Calculated properties

According to transition-state theory with Eckart tunneling on r²SCAN-D4//ωB97X-D3(BJ), the gas-phase abstraction reaction of Ta(CH3)3Cl2 with NH2 to give Ta(CH2)(CH3)2Cl2 and NH3 (remark: not checked against measurements) has a log10 of the rate constant in cm³ molecule⁻¹ s⁻¹ (100 °C, high-pressure limit) of -14.9, a log10 of the rate constant in cm³ molecule⁻¹ s⁻¹ (200 °C, high-pressure limit) of -14.6, a log10 of the rate constant in cm³ molecule⁻¹ s⁻¹ (300 °C, high-pressure limit) of -14.3 and a log10 of the rate constant in cm³ molecule⁻¹ s⁻¹ (400 °C, high-pressure limit) of -14.1.
According to transition-state theory with Eckart tunneling on PBE0-D3(BJ)//ωB97X-D3(BJ), the gas-phase oxidative addition Mo(EtCp)2 + HCl → MoH(EtCp)2Cl (remark: the same calculation in ωB97M-V missed its lab check on rates; needs a change of spin, so may be far slower; may be far slower at low pressure) has a log10 of the rate constant in cm³ molecule⁻¹ s⁻¹ (100 °C, triplet path, high-pressure limit) of -12.8, a log10 of the rate constant in cm³ molecule⁻¹ s⁻¹ (200 °C, triplet path, high-pressure limit) of -12.9, a log10 of the rate constant in cm³ molecule⁻¹ s⁻¹ (300 °C, triplet path, high-pressure limit) of -12.9 and a log10 of the rate constant in cm³ molecule⁻¹ s⁻¹ (400 °C, triplet path, high-pressure limit) of -13.0.
According to transition-state theory with Eckart tunneling on PW6B95-D3(BJ)//ωB97X-D3(BJ), the gas-phase protolysis Al(CH3)(OH)2 + H2O → Al(OH)3 + CH4 (remark: the same calculation in ωB97M-V missed its lab check on rates) has a log10 of the rate constant in cm³ molecule⁻¹ s⁻¹ (100 °C, high-pressure limit) of -13.8, a log10 of the rate constant in cm³ molecule⁻¹ s⁻¹ (200 °C, high-pressure limit) of -13.7, a log10 of the rate constant in cm³ molecule⁻¹ s⁻¹ (300 °C, high-pressure limit) of -13.7 and a log10 of the rate constant in cm³ molecule⁻¹ s⁻¹ (400 °C, high-pressure limit) of -13.6.
According to transition-state theory with Eckart tunneling on PW6B95-D3(BJ)//ωB97X-D3(BJ), the gas-phase reaction SiH2ClOCH3 + CH3OH → SiH2(OCH3)2 + HCl (remark: the same calculation in ωB97M-V missed its lab check on rates; part of the path wasn't followed, so the barrier may be higher) has a log10 of the rate constant in cm³ molecule⁻¹ s⁻¹ (100 °C, high-pressure limit) of -21.9, a log10 of the rate constant in cm³ molecule⁻¹ s⁻¹ (200 °C, high-pressure limit) of -20.4, a log10 of the rate constant in cm³ molecule⁻¹ s⁻¹ (300 °C, high-pressure limit) of -19.4 and a log10 of the rate constant in cm³ molecule⁻¹ s⁻¹ (400 °C, high-pressure limit) of -18.7.
At the transition-state theory with Eckart tunneling on CCSD(T)//ωB97X-D3(BJ) level, the gas-phase protolysis SiF4 + CH3CH2OH → SiF3OCH2CH3 + HF (remark: the same calculation in ωB97M-V missed its lab check on rates) shows a log10 of the rate constant in cm³ molecule⁻¹ s⁻¹ (100 °C, high-pressure limit) of -26.1, a log10 of the rate constant in cm³ molecule⁻¹ s⁻¹ (200 °C, high-pressure limit) of -23.6, a log10 of the rate constant in cm³ molecule⁻¹ s⁻¹ (300 °C, high-pressure limit) of -22.0 and a log10 of the rate constant in cm³ molecule⁻¹ s⁻¹ (400 °C, high-pressure limit) of -20.8.
At the transition-state theory with Eckart tunneling on CCSD(T)//ωB97X-D3(BJ) level, the gas-phase formation of Ir(SiCl3)Cl2 and HCl from IrCl3 and SiHCl3 by silylation (remark: not checked against measurements; overstated, as the saddle lies below the reactants; strong spin-orbit coupling is left out; its basis overbinds saddles with such heavy atoms, so the barrier is probably too low) shows a log10 of the rate constant in cm³ molecule⁻¹ s⁻¹ (100 °C, high-pressure limit) of -9.7, a log10 of the rate constant in cm³ molecule⁻¹ s⁻¹ (200 °C, high-pressure limit) of -10.1, a log10 of the rate constant in cm³ molecule⁻¹ s⁻¹ (300 °C, high-pressure limit) of -10.9 and a log10 of the rate constant in cm³ molecule⁻¹ s⁻¹ (400 °C, high-pressure limit) of -11.4.
According to transition-state theory with Eckart tunneling on PBE0-D3(BJ)//ωB97X-D3(BJ), the gas-phase ligand exchange AlH(CH3)2 + Si(CH3)3(N(CH3)2) → AlH(N(CH3)2)(CH3) + Si(CH3)4 (remark: not checked against measurements) has a log10 of the rate constant in cm³ molecule⁻¹ s⁻¹ (100 °C, high-pressure limit) of -25.8, a log10 of the rate constant in cm³ molecule⁻¹ s⁻¹ (200 °C, high-pressure limit) of -24.0, a log10 of the rate constant in cm³ molecule⁻¹ s⁻¹ (300 °C, high-pressure limit) of -22.8 and a log10 of the rate constant in cm³ molecule⁻¹ s⁻¹ (400 °C, high-pressure limit) of -21.9.
According to transition-state theory with Eckart tunneling on r²SCAN-D4//ωB97X-D3(BJ), the gas-phase reaction TiCl3F + HF → TiCl2F2 + HCl (remark: the same calculation in ωB97M-V missed its lab check on rates) has a log10 of the rate constant in cm³ molecule⁻¹ s⁻¹ (100 °C, high-pressure limit) of -15.1, a log10 of the rate constant in cm³ molecule⁻¹ s⁻¹ (200 °C, high-pressure limit) of -14.7, a log10 of the rate constant in cm³ molecule⁻¹ s⁻¹ (300 °C, high-pressure limit) of -14.4 and a log10 of the rate constant in cm³ molecule⁻¹ s⁻¹ (400 °C, high-pressure limit) of -14.1.
According to transition-state theory with Eckart tunneling on PBE0-D3(BJ)//ωB97X-D3(BJ), the gas-phase abstraction Co(Me-amd)2 + OH → Co(CH3NC(CH2)NCH3)(Me-amd) + H2O (Me-amd: N,N'-dimethylacetamidinate) (remark: not checked against measurements; overstated, as the saddle lies below the reactants) has a log10 of the rate constant in cm³ molecule⁻¹ s⁻¹ (100 °C, high-pressure limit) of -9.3, a log10 of the rate constant in cm³ molecule⁻¹ s⁻¹ (200 °C, high-pressure limit) of -9.2, a log10 of the rate constant in cm³ molecule⁻¹ s⁻¹ (300 °C, high-pressure limit) of -9.3 and a log10 of the rate constant in cm³ molecule⁻¹ s⁻¹ (400 °C, high-pressure limit) of -9.5.
At the transition-state theory with Eckart tunneling on ωB97M-V//ωB97X-D3(BJ) level, the gas-phase ligand exchange RuOF4 + Al(CH3)2Cl → RuOClF3 + Al(CH3)2F (remark: not checked against measurements; overstated, as the saddle lies below the reactants) shows a log10 of the rate constant in cm³ molecule⁻¹ s⁻¹ (100 °C, high-pressure limit) of -10.2, a log10 of the rate constant in cm³ molecule⁻¹ s⁻¹ (200 °C, high-pressure limit) of -11.1, a log10 of the rate constant in cm³ molecule⁻¹ s⁻¹ (300 °C, high-pressure limit) of -11.7 and a log10 of the rate constant in cm³ molecule⁻¹ s⁻¹ (400 °C, high-pressure limit) of -12.1.
At the transition-state theory with Eckart tunneling on ωB97M-V//ωB97X-D3(BJ) level, the gas-phase formation of Hf(SiCl3)F3 and HF from HfF4 and SiHCl3 by silylation (remark: not checked against measurements) shows a log10 of the rate constant in cm³ molecule⁻¹ s⁻¹ (100 °C, high-pressure limit) of -41.9, a log10 of the rate constant in cm³ molecule⁻¹ s⁻¹ (200 °C, high-pressure limit) of -36.1, a log10 of the rate constant in cm³ molecule⁻¹ s⁻¹ (300 °C, high-pressure limit) of -32.2 and a log10 of the rate constant in cm³ molecule⁻¹ s⁻¹ (400 °C, high-pressure limit) of -29.5.
At the transition-state theory with Eckart tunneling on PW6B95-D3(BJ)//ωB97X-D3(BJ) level, the gas-phase protolysis Nb(N(CH3)2)5 + CH3OH → Nb(N(CH3)2)4(CH3O) + HN(CH3)2 (remark: the same calculation in ωB97M-V missed its lab check on rates; overstated, as the saddle lies below the reactants) shows a log10 of the rate constant in cm³ molecule⁻¹ s⁻¹ (100 °C, high-pressure limit) of -15.0, a log10 of the rate constant in cm³ molecule⁻¹ s⁻¹ (200 °C, high-pressure limit) of -15.1, a log10 of the rate constant in cm³ molecule⁻¹ s⁻¹ (300 °C, high-pressure limit) of -15.1 and a log10 of the rate constant in cm³ molecule⁻¹ s⁻¹ (400 °C, high-pressure limit) of -15.1.
At the transition-state theory with Eckart tunneling on ωB97M-V//ωB97X-D3(BJ) level, the gas-phase formation of BBr2SiHCl2 and HBr from BBr3 and SiH2Cl2 by silylation (remark: not checked against measurements) shows a log10 of the rate constant in cm³ molecule⁻¹ s⁻¹ (100 °C, high-pressure limit) of -36.4, a log10 of the rate constant in cm³ molecule⁻¹ s⁻¹ (200 °C, high-pressure limit) of -31.8, a log10 of the rate constant in cm³ molecule⁻¹ s⁻¹ (300 °C, high-pressure limit) of -28.8 and a log10 of the rate constant in cm³ molecule⁻¹ s⁻¹ (400 °C, high-pressure limit) of -26.7.
At the transition-state theory with Eckart tunneling on ωB97M-V//ωB97X-D3(BJ) level, the gas-phase protolysis RhCl(CO)2 + CH3CH2OH → Rh(CH3CH2O)(CO)2 + HCl (remark: this method missed its lab check on rates) shows a log10 of the rate constant in cm³ molecule⁻¹ s⁻¹ (100 °C, high-pressure limit) of -20.1, a log10 of the rate constant in cm³ molecule⁻¹ s⁻¹ (200 °C, high-pressure limit) of -19.1, a log10 of the rate constant in cm³ molecule⁻¹ s⁻¹ (300 °C, high-pressure limit) of -18.4 and a log10 of the rate constant in cm³ molecule⁻¹ s⁻¹ (400 °C, high-pressure limit) of -17.9.
At the transition-state theory with Eckart tunneling on CCSD(T)//ωB97X-D3(BJ) level, the gas-phase formation of HfF3I and SiH2FI from HfF4 and SiH2I2 via ligand exchange (remark: not checked against measurements; its basis overbinds saddles with such heavy atoms, so the barrier is probably too low) shows a log10 of the rate constant in cm³ molecule⁻¹ s⁻¹ (100 °C, high-pressure limit) of -19.5, a log10 of the rate constant in cm³ molecule⁻¹ s⁻¹ (200 °C, high-pressure limit) of -18.5, a log10 of the rate constant in cm³ molecule⁻¹ s⁻¹ (300 °C, high-pressure limit) of -17.8 and a log10 of the rate constant in cm³ molecule⁻¹ s⁻¹ (400 °C, high-pressure limit) of -17.3.
At the transition-state theory with Eckart tunneling on PW6B95-D3(BJ)//ωB97X-D3(BJ) level, the gas-phase reaction SiH2I2 + CH3C(O)OH → SiHI2OC(CH3)(O) + H2 (remark: the same calculation in ωB97M-V missed its lab check on rates) shows a log10 of the rate constant in cm³ molecule⁻¹ s⁻¹ (100 °C, high-pressure limit) of -25.2, a log10 of the rate constant in cm³ molecule⁻¹ s⁻¹ (200 °C, high-pressure limit) of -23.2, a log10 of the rate constant in cm³ molecule⁻¹ s⁻¹ (300 °C, high-pressure limit) of -21.9 and a log10 of the rate constant in cm³ molecule⁻¹ s⁻¹ (400 °C, high-pressure limit) of -20.9.
According to transition-state theory with Eckart tunneling on ωB97M-V//ωB97X-D3(BJ), the gas-phase reaction Al(C2H5)(CH3O)2 + CH3OH → Al(CH3O)3 + C2H6 (remark: this method missed its lab check on rates; overstated, as the saddle lies below the reactants) has a log10 of the rate constant in cm³ molecule⁻¹ s⁻¹ (100 °C, high-pressure limit) of -13.3, a log10 of the rate constant in cm³ molecule⁻¹ s⁻¹ (200 °C, high-pressure limit) of -13.6, a log10 of the rate constant in cm³ molecule⁻¹ s⁻¹ (300 °C, high-pressure limit) of -13.7 and a log10 of the rate constant in cm³ molecule⁻¹ s⁻¹ (400 °C, high-pressure limit) of -13.8.
At the transition-state theory with Eckart tunneling on PW6B95-D3(BJ)//ωB97X-D3(BJ) level, the gas-phase protolysis ScCp2Cl + CH3OH → Sc(CH3O)CpCl + CpH (remark: the same calculation in ωB97M-V missed its lab check on rates) shows a log10 of the rate constant in cm³ molecule⁻¹ s⁻¹ (100 °C, high-pressure limit) of -19.8, a log10 of the rate constant in cm³ molecule⁻¹ s⁻¹ (200 °C, high-pressure limit) of -18.8, a log10 of the rate constant in cm³ molecule⁻¹ s⁻¹ (300 °C, high-pressure limit) of -18.1 and a log10 of the rate constant in cm³ molecule⁻¹ s⁻¹ (400 °C, high-pressure limit) of -17.6.
According to transition-state theory with Eckart tunneling on r²SCAN-D4//ωB97X-D3(BJ), the gas-phase reaction Sn(CH3)3Cl + HCl → Sn(CH3)2Cl2 + CH4 (remark: the same calculation in ωB97M-V missed its lab check on rates) has a log10 of the rate constant in cm³ molecule⁻¹ s⁻¹ (100 °C, high-pressure limit) of -21.8, a log10 of the rate constant in cm³ molecule⁻¹ s⁻¹ (200 °C, high-pressure limit) of -20.0, a log10 of the rate constant in cm³ molecule⁻¹ s⁻¹ (300 °C, high-pressure limit) of -18.8 and a log10 of the rate constant in cm³ molecule⁻¹ s⁻¹ (400 °C, high-pressure limit) of -17.9.
At the transition-state theory with Eckart tunneling on r²SCAN-D4//ωB97X-D3(BJ) level, the gas-phase reaction SiH(CH3)3 + PH3 → CH3SiH(CH3)PH2 + CH4 (remark: the same calculation in ωB97M-V missed its lab check on rates) shows a log10 of the rate constant in cm³ molecule⁻¹ s⁻¹ (100 °C, high-pressure limit) of -49.0, a log10 of the rate constant in cm³ molecule⁻¹ s⁻¹ (200 °C, high-pressure limit) of -41.5, a log10 of the rate constant in cm³ molecule⁻¹ s⁻¹ (300 °C, high-pressure limit) of -36.5 and a log10 of the rate constant in cm³ molecule⁻¹ s⁻¹ (400 °C, high-pressure limit) of -33.0.
At the transition-state theory with Eckart tunneling on PW6B95-D3(BJ)//ωB97X-D3(BJ) level, the gas-phase ligand exchange WH3Cl2 + SiH4 → WH4Cl + SiH3Cl (remark: not checked against measurements; strong spin-orbit coupling is left out) shows a log10 of the rate constant in cm³ molecule⁻¹ s⁻¹ (100 °C, high-pressure limit) of -23.6, a log10 of the rate constant in cm³ molecule⁻¹ s⁻¹ (200 °C, high-pressure limit) of -21.4, a log10 of the rate constant in cm³ molecule⁻¹ s⁻¹ (300 °C, high-pressure limit) of -19.9 and a log10 of the rate constant in cm³ molecule⁻¹ s⁻¹ (400 °C, high-pressure limit) of -18.9.
At the transition-state theory with Eckart tunneling on PW6B95-D3(BJ)//ωB97X-D3(BJ) level, gas-phase SiH2Cl2 activation by Ru(CH2CHCH2)2 through oxidative addition to yield Ru(CH2CHCH2)2(SiH2Cl)Cl (remark: the same calculation in ωB97M-V missed its lab check on rates; overstated, as the saddle lies below the reactants; may be far slower at low pressure) shows a log10 of the rate constant in cm³ molecule⁻¹ s⁻¹ (100 °C, high-pressure limit) of -9.8, a log10 of the rate constant in cm³ molecule⁻¹ s⁻¹ (200 °C, high-pressure limit) of -10.9, a log10 of the rate constant in cm³ molecule⁻¹ s⁻¹ (300 °C, high-pressure limit) of -11.7 and a log10 of the rate constant in cm³ molecule⁻¹ s⁻¹ (400 °C, high-pressure limit) of -12.3.
At the transition-state theory with Eckart tunneling on PW6B95-D3(BJ)//ωB97X-D3(BJ) level, the gas-phase ligand exchange SiH3N(CH3)2 + SiH(CH3)3 → SiH4 + Si(CH3)3(N(CH3)2) (remark: not checked against measurements) shows a log10 of the rate constant in cm³ molecule⁻¹ s⁻¹ (100 °C, high-pressure limit) of -32.0, a log10 of the rate constant in cm³ molecule⁻¹ s⁻¹ (200 °C, high-pressure limit) of -28.6, a log10 of the rate constant in cm³ molecule⁻¹ s⁻¹ (300 °C, high-pressure limit) of -26.4 and a log10 of the rate constant in cm³ molecule⁻¹ s⁻¹ (400 °C, high-pressure limit) of -24.8.
According to transition-state theory with Eckart tunneling on PW6B95-D3(BJ)//ωB97X-D3(BJ), the gas-phase protolysis Mo(CH2CHCH2)Cp(CO)2 + (CH3)2NNH2 → Mo(CH3N(CH3)NH)Cp(CO)2 + CH3CHCH2 (remark: the same calculation in ωB97M-V missed its lab check on rates) has a log10 of the rate constant in cm³ molecule⁻¹ s⁻¹ (100 °C, high-pressure limit) of -31.8, a log10 of the rate constant in cm³ molecule⁻¹ s⁻¹ (200 °C, high-pressure limit) of -28.5, a log10 of the rate constant in cm³ molecule⁻¹ s⁻¹ (300 °C, high-pressure limit) of -26.2 and a log10 of the rate constant in cm³ molecule⁻¹ s⁻¹ (400 °C, high-pressure limit) of -24.6.
At the transition-state theory with Eckart tunneling on PBE0-D3(BJ)//ωB97X-D3(BJ) level, the gas-phase abstraction reaction of Nb(CH3)3Cl2 with CH3 to give Nb(CH3)3Cl and CH3Cl (remark: not checked against measurements) shows a log10 of the rate constant in cm³ molecule⁻¹ s⁻¹ (100 °C, high-pressure limit) of -19.3, a log10 of the rate constant in cm³ molecule⁻¹ s⁻¹ (200 °C, high-pressure limit) of -17.9, a log10 of the rate constant in cm³ molecule⁻¹ s⁻¹ (300 °C, high-pressure limit) of -16.9 and a log10 of the rate constant in cm³ molecule⁻¹ s⁻¹ (400 °C, high-pressure limit) of -16.2.
At the transition-state theory with Eckart tunneling on r²SCAN-D4//ωB97X-D3(BJ) level, the ligand-exchange reaction (COD)Pt(CH3)2 + AlI3 → (COD)Pt(CH3)I + Al(CH3)I2 in the gas phase (cod: 1,5-cyclooctadiene) (remark: not checked against measurements; part of the path wasn't followed, so the barrier may be higher; overstated, as the saddle lies below the reactants) shows a log10 of the rate constant in cm³ molecule⁻¹ s⁻¹ (100 °C, high-pressure limit) of -10.0, a log10 of the rate constant in cm³ molecule⁻¹ s⁻¹ (200 °C, high-pressure limit) of -11.1, a log10 of the rate constant in cm³ molecule⁻¹ s⁻¹ (300 °C, high-pressure limit) of -12.0 and a log10 of the rate constant in cm³ molecule⁻¹ s⁻¹ (400 °C, high-pressure limit) of -12.7.
According to transition-state theory with Eckart tunneling on r²SCAN-D4//ωB97X-D3(BJ), the gas-phase oxidative addition Pt(CH3)2(cod) + HF → PtH(CH3)2(cod)F (cod: 1,5-cyclooctadiene) (remark: the same calculation in ωB97M-V missed its lab check on rates; a far lower saddle may exist; may be far slower at low pressure) has a log10 of the rate constant in cm³ molecule⁻¹ s⁻¹ (100 °C, high-pressure limit) of -34.0, a log10 of the rate constant in cm³ molecule⁻¹ s⁻¹ (200 °C, high-pressure limit) of -29.5, a log10 of the rate constant in cm³ molecule⁻¹ s⁻¹ (300 °C, high-pressure limit) of -26.5 and a log10 of the rate constant in cm³ molecule⁻¹ s⁻¹ (400 °C, high-pressure limit) of -24.4.
At the transition-state theory with Eckart tunneling on PW6B95-D3(BJ)//ωB97X-D3(BJ) level, the gas-phase abstraction reaction of GaF3 with SiCl3 to give GaF2 and SiCl3F (remark: overstated, as the saddle lies below the reactants) shows a log10 of the rate constant in cm³ molecule⁻¹ s⁻¹ (100 °C, high-pressure limit) of -10.8, a log10 of the rate constant in cm³ molecule⁻¹ s⁻¹ (200 °C, high-pressure limit) of -11.6, a log10 of the rate constant in cm³ molecule⁻¹ s⁻¹ (300 °C, high-pressure limit) of -12.1 and a log10 of the rate constant in cm³ molecule⁻¹ s⁻¹ (400 °C, high-pressure limit) of -12.5.
According to transition-state theory with Eckart tunneling on ωB97M-V//ωB97X-D3(BJ), the gas-phase abstraction reaction of SiCl(CH3)3 with SiCl3 to give Si(CH3)3 and SiCl4 has a log10 of the rate constant in cm³ molecule⁻¹ s⁻¹ (100 °C, high-pressure limit) of -27.6, a log10 of the rate constant in cm³ molecule⁻¹ s⁻¹ (200 °C, high-pressure limit) of -24.9, a log10 of the rate constant in cm³ molecule⁻¹ s⁻¹ (300 °C, high-pressure limit) of -23.1 and a log10 of the rate constant in cm³ molecule⁻¹ s⁻¹ (400 °C, high-pressure limit) of -21.8.
According to transition-state theory with Eckart tunneling on PW6B95-D3(BJ)//ωB97X-D3(BJ), the gas-phase reaction SiCl2(OH)2 + H2O → SiCl(OH)3 + HCl (remark: the same calculation in ωB97M-V missed its lab check on rates; part of the path wasn't followed, so the barrier may be higher) has a log10 of the rate constant in cm³ molecule⁻¹ s⁻¹ (100 °C, high-pressure limit) of -21.9, a log10 of the rate constant in cm³ molecule⁻¹ s⁻¹ (200 °C, high-pressure limit) of -20.3, a log10 of the rate constant in cm³ molecule⁻¹ s⁻¹ (300 °C, high-pressure limit) of -19.3 and a log10 of the rate constant in cm³ molecule⁻¹ s⁻¹ (400 °C, high-pressure limit) of -18.5.
At the transition-state theory with Eckart tunneling on PBE0-D3(BJ)//ωB97X-D3(BJ) (ωB97X-V for some structures) level, the abstraction CoH(PF3)4(g) + Cl(g) → Co(PF3)4(g) + HCl(g) (remark: not checked against measurements; in ωB97M-V at 300 °C it's limited by collisions, so only an upper bound; overstated, as the saddle lies below the reactants) shows a log10 of the rate constant in cm³ molecule⁻¹ s⁻¹ (100 °C, high-pressure limit) of -9.4, a log10 of the rate constant in cm³ molecule⁻¹ s⁻¹ (200 °C, high-pressure limit) of -9.4, a log10 of the rate constant in cm³ molecule⁻¹ s⁻¹ (300 °C, high-pressure limit) of -9.3 and a log10 of the rate constant in cm³ molecule⁻¹ s⁻¹ (400 °C, high-pressure limit) of -9.3.
According to transition-state theory with Eckart tunneling on r²SCAN-D4//ωB97X-D3(BJ), the gas-phase oxidative addition Cu(acac) + H2O → CuH(acac)(OH) (acac: acetylacetonate) (remark: the same calculation in ωB97M-V missed its lab check on rates; in ωB97M-V at 300 °C it's limited by the product's own Gibbs energy, so only an upper bound; a species has a lower, rearranged form; may be far slower at low pressure) has a log10 of the rate constant in cm³ molecule⁻¹ s⁻¹ (100 °C, high-pressure limit) of -18.1, a log10 of the rate constant in cm³ molecule⁻¹ s⁻¹ (200 °C, high-pressure limit) of -17.0, a log10 of the rate constant in cm³ molecule⁻¹ s⁻¹ (300 °C, high-pressure limit) of -16.3 and a log10 of the rate constant in cm³ molecule⁻¹ s⁻¹ (400 °C, high-pressure limit) of -15.8.